ZrO2(100) (P4_2/nmc)/InAs(110) (F-43m) interface / r²SCAN+rVV10 with HSE06 band edges / valence band offset (film relative to the substrate) -3.29 eV / conduction band offset (film relative to the substrate) 2.11 eV
F-43m ZnSe(100) on P63/mmc CuScO2(11-20) / r²SCAN+rVV10 with HSE06 band edges / valence band offset (film relative to the substrate) 0.390 eV / conduction band offset (film relative to the substrate) -0.921 eV
PrScO3(100) (Pnma)/CuGaSe2(110) (I-42d) interface / r²SCAN+rVV10 with HSE06 band edges (remark: 4f levels left out) / valence band offset (film relative to the substrate) -2.74 eV / conduction band offset (film relative to the substrate) 1.96 eV
I4mm BaSrTi2O6(100) [perovskite (110)] on Fd-3m La2Zr2O7(110) / r²SCAN+rVV10 with HSE06 band edges / valence band offset (film relative to the substrate) 0.339 eV / conduction band offset (film relative to the substrate) -1.90 eV
P42/m PdS(101) on Fm-3m K2Pt(110) / r²SCAN+rVV10 with HSE06 band edges / valence band offset (film relative to the substrate) 0.119 eV / conduction band offset (film relative to the substrate) -0.824 eV
Fm-3m ThO2(111) on F-43m GaAs(111)B, fit 2 / r²SCAN+rVV10 with HSE06 band edges / valence band offset (film relative to the substrate) -2.81 eV / conduction band offset (film relative to the substrate) 1.91 eV
BeSe(110) (F-43m)/Tm2O3(110) (Ia-3) interface / r²SCAN+rVV10 with HSE06 band edges (remark: 4f levels left out) / valence band offset (film relative to the substrate) 2.58 eV / conduction band offset (film relative to the substrate) 0.271 eV
CaS(100) (Fm-3m)/LiF(100) (Fm-3m) interface / r²SCAN+rVV10 with HSE06 band edges / valence band offset (film relative to the substrate) 5.07 eV / conduction band offset (film relative to the substrate) -3.38 eV
ThO2(111) (Fm-3m)/Ba2ZnN2(001) (I4/mmm) interface, fit 2 / r²SCAN+rVV10 with HSE06 band edges / valence band offset (film relative to the substrate) -4.68 eV / conduction band offset (film relative to the substrate) 0.169 eV
P-3m1 SnS2(0001) on F-43m YPtSb(110) / r²SCAN+rVV10 with HSE06 band edges / valence band offset (film relative to the substrate) -2.13 eV / conduction band offset (film relative to the substrate) -0.488 eV
Bi2Ti4O11(100) (C2/c)/ZnAl2Se4(001) (I-4) interface / r²SCAN+rVV10 with HSE06 band edges / valence band offset (film relative to the substrate) -1.85 eV / conduction band offset (film relative to the substrate) -1.53 eV
P42/mnm SnO2(100) on Fddd Ag2SO4(011) / r²SCAN+rVV10 with HSE06 band edges / valence band offset (film relative to the substrate) -0.300 eV / conduction band offset (film relative to the substrate) -0.610 eV
InP(110) (F-43m)/RuAs2(010) (Pnnm) interface / r²SCAN+rVV10 with HSE06 band edges / valence band offset (film relative to the substrate) -0.174 eV / conduction band offset (film relative to the substrate) 0.210 eV
P-3m1 ZrSe2(0001) on Pa-3 MgTe2(110) / r²SCAN+rVV10 with HSE06 band edges / valence band offset (film relative to the substrate) -0.337 eV / conduction band offset (film relative to the substrate) -1.23 eV
B6P(01-12) (R-3m)/MoTe2(0001) (P6_3/mmc) interface, fit 2 / r²SCAN+rVV10 with HSE06 band edges / valence band offset (film relative to the substrate) -1.56 eV / conduction band offset (film relative to the substrate) 0.431 eV
SnSe(100) (Pnma)/NaI(110) (Fm-3m) interface / r²SCAN+rVV10 with HSE06 band edges / valence band offset (film relative to the substrate) 1.28 eV / conduction band offset (film relative to the substrate) -2.21 eV
InGaSb2(100) (P-4m2) [zincblende (110)]/YScO3(100) (Pnma) interface / r²SCAN+rVV10 with HSE06 band edges / valence band offset (film relative to the substrate) 3.38 eV / conduction band offset (film relative to the substrate) -2.81 eV
SrGd2O4(001) (Pnma)/Sc4C3(110) (I-43d) interface / r²SCAN+rVV10 with HSE06 band edges (remark: 4f levels left out) / valence band offset (film relative to the substrate) -3.67 eV / conduction band offset (film relative to the substrate) 0.451 eV
BN(0001) (P6_3/mmc)/InGaAs2(100) (P-4m2) [zincblende (110)] interface / r²SCAN+rVV10 with HSE06 band edges / valence band offset (film relative to the substrate) -1.73 eV / conduction band offset (film relative to the substrate) 3.23 eV
I-42d AgAlTe2(110) on Fm-3m BaF2(110) / r²SCAN+rVV10 with HSE06 band edges / valence band offset (film relative to the substrate) 4.82 eV / conduction band offset (film relative to the substrate) -2.05 eV
ZnSnAs2(110) (I-42d)/CaH2(100) (Pnma) interface / r²SCAN+rVV10 with HSE06 band edges / valence band offset (film relative to the substrate) 1.86 eV / conduction band offset (film relative to the substrate) -1.62 eV
CuInSe2(110) (I-42d)/K2S(110) (Fm-3m) interface, fit 2 / r²SCAN+rVV10 with HSE06 band edges / valence band offset (film relative to the substrate) 1.05 eV / conduction band offset (film relative to the substrate) -1.57 eV
Pnnm RuP2(101) on Pnnm FeAs2(101) / r²SCAN+rVV10 with HSE06 band edges / valence band offset (film relative to the substrate) 0.0315 eV / conduction band offset (film relative to the substrate) -0.246 eV
Sc2O2S(0001) (P6_3/mmc)/Cu2CdGeS4(110) (Pmn2_1) interface / r²SCAN+rVV10 with HSE06 band edges / valence band offset (film relative to the substrate) -0.791 eV / conduction band offset (film relative to the substrate) 0.754 eV